When an O vacancy with added N near the interface of orthorhombic HfO2(100) on amorphous SiO2 (0.3 Å beyond interface 1, inside orthorhombic HfO2) is calculated with HSE06 (remark: one site in one model; a metastable level; this method missed its lab check), the thermodynamic transition level (0/-1) with respect to the valence band maximum of orthorhombic HfO2 is 2.18 eV.
We ran HSE06 ΔSCF on r²SCAN geometries on a Ga atom (with a share of the trapped electrons; neighbours O at 1.87, 1.88 and 1.91 Å; nearest metal In at 2.58 Å; 2.49 Å from the defect) at interstitial H (charge -1; as a hydroxyl; nearest metals Zn at 2.4 Å, Ga at 2.5 Å, Ga at 2.5 Å, Ga at 2.6 Å and Zn at 3.3 Å) in amorphous In-Ga-Zn oxide (In:Ga:Zn = 2:1:3) (remark: not checked against measurements; a learned potential made the glass; metals trap two of the electrons, and in HSE06 such forms are almost never as stable as charge +1; includes a lasting rearrangement of the glass; without the cell's charged background, about 0.2 eV higher per unit of positive charge) and found that its Ga 2p XPS binding energy shift vs. the mean over Ga atoms in the defect-free film is -0.35 eV.
We ran r²SCAN on HSE06 geometries on the Mg(Ga)–O(P) center in GaP (gallium phosphide) (charge -1, spin 1/2, about Cs symmetry, nucleus: P with 4 Ga at 2.35 to 2.36 Å, 5.95 Å from the atom with the most spin, mean of 2 alike) (remark: the isotropic part lacks core polarization) and found that its ³¹P isotropic hyperfine interaction a_iso is 70.5 MHz and its b(³¹P) (A∥ = a + 2b) is 5.94 MHz.
When a Zn(La) center in hexagonal lanthanum oxide (charge +1, spin 1, about Cs symmetry, nucleus: La with 7 O at 2.30 to 2.70 Å, 2.7 Å from the atom with the most spin, mean of 2 alike) is calculated with HSE06 (remark: a lower, rearranged state exists), the net spin within the atom's Voronoi cell is 0.011 electrons, the site-projected net spin of s character (PAW sphere) is 0.001 electrons, the p-orbital spin population in the atom's PAW sphere is 0.009 electrons, the d-projected spin magnetization within the atom's PAW sphere is -0.003 electrons and the f-orbital spin population in the atom's PAW sphere is 0.003 electrons.
When an In atom (bonded to 6 O; 2.67 Å from the defect) at an O vacancy holding one H (charge +1; as H on metal; the missing O was bonded to 3 In and 1 Ga; nearest metals In at 2.5 Å, In at 2.5 Å, In at 2.7 Å, Ga at 2.7 Å and In at 3.0 Å) in amorphous In-Ga mixed oxide with a molar In-to-Ga ratio of 1:1 is calculated with r2SCAN (remark: such values missed their lab check, which had only other elements; a learned potential made the glass; includes a lasting rearrangement of the glass), the C_Q (e²qQ/h) of ¹¹⁵In is -205 MHz and the η (EFG) is 0.77.
When the reaction O-Sb(OEt)2* + Se(SiMe3)2 → O-Sb(OEt)(Se(SiMe3))* + SiMe3(OEt) (ligand swap with a co-reactant; following O-H* + Sb(OEt)3 → O-Sb(OEt)2* + EtOH; the grafted Sb is bonded to one O of the surface) on α-cristobalite SiO2(101) with 4.9 single silanols per nm² (1.63 nm² cell) is calculated with ωB97M-V//r²SCAN+rVV10 (remark: not checked against measurements; includes a rearrangement after desorption), the energy of desorption of the gaseous product is -0.15 eV.
We ran RPBE//rev-vdW-DF2 on MoO2I2* dissociation to MoOI2* and O* on Mo/Si-terminated t-MoSi2(110) (remark: this method puts whole depositions too far uphill) and found that its ΔE_rxn (species adsorbed separately) is -0.19 eV.
When the reactant complex of the gas-phase ligand exchange TaH3Cp2 + Zn(C2H5)2 → TaH2(C2H5)Cp2 + ZnH(C2H5) (singlet state) is calculated with r²SCAN-D4//ωB97X-D3(BJ) (remark: not checked against measurements), the enthalpy at 298 K with respect to the infinitely separated reactants is -49.4 kJ mol⁻¹.
When Zr in place of one Si atom 5.4 Å below the Sc-terminated ScSi(010) surface (axes c < a < b) is calculated with rev-vdW-DF2 (remark: run without spin, though it may be magnetic), the Zr height above the topmost atoms of the clean surface is -5.11 Å, the distance of Zr from the ideal lattice position is 0.28 Å, the distance between Zr and the closest Si atom is 2.64 Å, the distance between Zr and the closest Sc atom is 2.78 Å, the partial charge on Zr from Bader analysis is -0.18 e and the maximum relaxation distance of any host atom is 0.30 Å.
We ran r²SCAN+rVV10 on rev-vdW-DF2 geometries on an ordered monolayer of the phosphonic acid C7H9O3P (R-PO(OH)2 → RPO3H* + H*, R = benzyl, H* on a surface anion) on bare monoclinic HfO2(-111) (4.58 molecules per nm², 2 per cell) (remark: this kind of calculation missed its lab check; such changes were mostly too negative; a proton has passed between the heads, so the equation gives their average form) and found that its coating-induced work function change Δφ from the vacuum level shift under flat-band conditions is -1.13 eV.
We ran DD-r²SCAN on a vanadium atom occupying a Sn lattice site in rutile tin dioxide (No. 136) (total magnetization (μB): 1 for q = 0, 2 for q = -1) (remark: such values missed their lab check) and found that its vertical emission energy for radiative capture of an electron by the defect in charge state 0 is 0.06 eV, its vertical photoionisation energy for electron release from charge state -1 is 1.92 eV, its vertical PL energy, valence band hole captured by the defect at q = -1 is 2.06 eV and its vertical excitation energy from the VBM to the defect level, initial charge state 0 is 3.93 eV.
We ran r²SCAN+rVV10 on Al,H-codoped monoclinic HfO2 (P21/c) with Al on 3.12% of cation sites and H on 1.56% of anion sites (relaxed lattice parameters and positions (zero stress), one Hf31AlO63H SQS, no configurational averaging) (remark: not checked against measurements) and found that its smallest of the three pseudocubic lattice parameters is 5.090 Å, its intermediate pseudocubic lattice parameter is 5.164 Å and its longest pseudocubic lattice constant is 5.273 Å.
We ran PBEsol on a lone platinum adatom at a close-packed Pt(100) step (remark: the same calculation in r2SCAN+rVV10 missed its lab check on metal adatoms) and found that its ΔE_ads at the bottom of the step, from the free atom (negative for exothermic adsorption) is -6.018 eV.
We ran r²SCAN on HSE06 geometries on Ga on Al's site next to N on O's site in α-Al2O3 (R-3c) (charge 0, spin 1/2, about C1 symmetry, nucleus: O with 4 Al at 1.87 to 2.03 Å, 2.69 Å from the atom with the most spin) (remark: in a test radical the isotropic part was over 25% off the all-electron value) and found that its isotropic ¹⁷O HFCC is -16.3 MHz and its axial component of the ¹⁷O hyperfine tensor, (A∥ − A_iso)/2 is -7.93 MHz.
We ran HSE06 on a Zn(Zr) center in monoclinic zirconia (No. 14) (total magnetization (μB): 1 for q = -1, 0 for q = -2) (remark: one charge is never the lowest (negative U)) and found that its (−1/−2) thermodynamic transition level above the valence band edge is 1.05 eV and its (−1/−2) thermodynamic transition level below the conduction band edge is 4.24 eV.
When an ordered alloy with phosphorus at a site fraction x = 1/16 on the germanium sublattice of Ge (germanium) (No. 227) (modeled as electrically neutral Ge15P in a F-43m cell) is calculated with r2SCAN, the average lattice parameter a referred to the host unit cell is 5.682 Å.
We ran PBEsol on the N(i)–V(Al) center in Al5W intermetallic (No. 182) (vacancy on the 2b Al site, in a hole beside the vacant site) (remark: not checked against measurements; probably only metastable against splitting into two defects) and found that its formation energy above that of the most favorable N site, at the Al-rich extreme where the formation energy of a native defect falls to zero is 2.30 eV, its formation energy above that of the most favorable N site, at the W-rich extreme where the formation energy of a native defect falls to zero is 1.81 eV and its formation energy relative to the most stable N site, at the midpoint of the chemical potential range is 2.06 eV.
We ran r²SCAN+rVV10 on the reaction GeH4(g) → GeH3* + H* (dissociative adsorption; GeH3 goes to the N atom and H to the Al atom) at two bonded surface atoms (bare Al and bare N) on clean AlN(10-10) surface (lateral cell area of 1.23 nm²) and found that its zero-point vibrational energy (ZPVE) correction to the barrier height, measured from the adsorbed state is 0.00 eV, its ZPE contribution to the saddle-point energy relative to the separated reactants is 0.03 eV, its ZPE correction to the adsorption energy of the unreacted adsorbed state is 0.03 eV and its ZPE(product) − ZPE(separated reactants) is 0.05 eV.
When a free-standing (100) film of 6 cation layers cut from polar orthorhombic (Pca21) HfO2 (polar axis c, 1×2 cell, bare, doped with 1 Ti for Hf per 51 Å² cell, dopants in the second cation layer) is calculated with r²SCAN+rVV10 (remark: not checked against measurements), the dopant-induced mean bond-vector change of cation layer 1 (layers counted from the face near the dopants) is 0.10 Å, the dopant-induced mean bond-vector change of cation layer 2 (layers counted from the face near the dopants) is 0.15 Å, the dopant-induced mean bond-vector change of cation layer 3 (layers counted from the face near the dopants) is 0.04 Å, the dopant-induced mean bond-vector change of cation layer 4 (layers counted from the face near the dopants) is 0.02 Å, the dopant-induced mean bond-vector change of cation layer 5 (layers counted from the face near the dopants) is 0.01 Å and the dopant-induced mean bond-vector change of cation layer 6 (layers counted from the face near the dopants) is 0.01 Å.
We ran r²SCAN with semicore states on an O atom (bonded to 2 Ga and 1 Zn at 1.84 to 1.85 Å) in amorphous Ga-Zn mixed oxide with a molar Ga-to-Zn ratio of 2:1 (quenched structure 8, no defects) (remark: such values missed their lab check; a learned potential made the glass) and found that its ¹⁷O QCC (C_Q) is 5.18 MHz.
We ran PBEsol on r²SCAN geometries on an Sb atom inserted into amorphous W2C (atom relaxed after insertion at the largest voids, unweighted mean over sites) (remark: the same calculation in r2SCAN missed its lab check; a learned potential made the glass; other atoms move most in some hops; single hops understate the barrier to diffusion) and found that its single-hop diffusion barrier, easiest hop is 2.43 eV.
We ran ωB97X-D3(BJ) on the gas-phase insertion reaction of SiHCl with HfCl4 giving Hf(SiHCl2)Cl3 (remark: the bond is only partly broken in the product) and found that its Hirshfeld charge at the Hf center of the product is 0.53 e and its Hirshfeld charge at the Si center of the product is 0.20 e.
We ran r²SCAN+rVV10 on one Ar atom on unsupported pristine monolayer WSe2 in the 1H phase (at the in-pore minimum) (remark: bonds of the sheet break open; new bonds form within the sheet) and found that its largest antiparallel atomic moment, magnitude in the PAW sphere is 0.40 Bohr magnetons and its largest on-site moment in the PAW sphere, magnitude is 0.40 Bohr magnetons.
We ran r²SCAN+rVV10 on the band of the torsion of CH3 bonded to C (the lower in wavenumber of 2 such; one mode per cell) at the reacting site after the step SiH3(NiPr2) → SiH3* + NiPr2* on bare (0001)-oriented Ru (A_cell = 1.0 nm²) (remark: such values missed their lab check in r2SCAN+rVV10; the product may have lower forms) and found that its band position (harmonic approximation) is 310 cm^-1 and its harmonic frequency with H replaced by D is 242 cm^-1.